Compound	Case	Method	Remark	Result
Zn2SnO4 (P4122) with Ga on 3.12% of the Zn sites (7.7×10²⁰ cm⁻³)	periodic array of neutral dopants, site beside 6 O, at the undoped r2SCAN lattice, site symmetry 2, no spin-orbit coupling	LAK on r2SCAN geometries	the same calculation in HSE06 missed its lab check; another form is close in energy, and other methods may prefer it	E_F − E_V 3.166 eV; blue shift of the absorption edge 0.895 eV; optical m* for n-type carriers 0.399 m_0; unscreened plasma energy ħω_p 1.63 eV
In2O3:Br (Ia-3, 4.17% of O sites, [Br] = 1.9×10²¹ cm⁻³)	periodic array of neutral dopants, at the undoped r2SCAN lattice, no spin-orbit coupling	TASK on r2SCAN geometries	the same calculation in HSE06 missed its lab check	E_F − E_V 4.202 eV; blue shift of the absorption edge 1.567 eV; optical m* for n-type carriers 0.464 m_0; unscreened plasma energy ħω_p 2.38 eV
Si_Zn-doped MgZnO2 (Pmc21) at 6.25% site fraction, 1.3×10²¹ Si/cm³	ordered alloy, periodic array of neutral dopants, at the undoped r2SCAN lattice, no spin-orbit coupling	TASK on r2SCAN geometries	the same calculation in HSE06 missed its lab check	E_F − E_V 5.015 eV; blue shift of the absorption edge 1.260 eV; optical m* for n-type carriers 0.605 m_0; unscreened plasma energy ħω_p 2.46 eV
InN (space group P63mc) with 2.78% S occupancy of the N sites (8.9×10²⁰ S atoms per cm³)	periodic array of neutral dopants, at the undoped r2SCAN lattice, no spin-orbit coupling	TASK on r2SCAN geometries	the same calculation in HSE06 missed its lab check	E_F − E_V 2.117 eV; blue shift of the absorption edge 1.696 eV; optical m* for n-type carriers 0.391 m_0; unscreened plasma energy ħω_p 1.77 eV
AlP (F-43m) at a substitutional Ge doping level of 7.6×10²⁰ cm⁻³ (Al-site dopant fraction x = 3.12%)	periodic array of neutral dopants, at the undoped r2SCAN lattice, no spin-orbit coupling	TASK on r2SCAN geometries	the same calculation in HSE06 missed its lab check; the band is ill-defined, so it's taken as rigid; dopant states pin the Fermi level, so the carrier count is an estimate	E_F − E_V 2.597 eV
MgZnO2 (Pmc2₁) with Nb replacing 3.12% of the Zn atoms, a dopant density of 6.6×10²⁰ cm⁻³	ordered alloy, periodic array of neutral dopants, at the undoped r2SCAN lattice, no spin-orbit coupling	LAK on r2SCAN geometries	the same calculation in HSE06 missed its lab check	E_F − E_V 3.582 eV; blue shift of the absorption edge 0.732 eV; optical m* for n-type carriers 0.450 m_0; unscreened plasma energy ħω_p 1.42 eV
BP (F-43m) with a substitutional silicon concentration of 2.7×10²¹ cm⁻³ (6.25% of the boron sublattice)	periodic array of neutral dopants, at the undoped r2SCAN lattice, no spin-orbit coupling	TASK on r2SCAN geometries	the same calculation in HSE06 missed its lab check; the Fermi level is uncertain	E_F − E_V 1.851 eV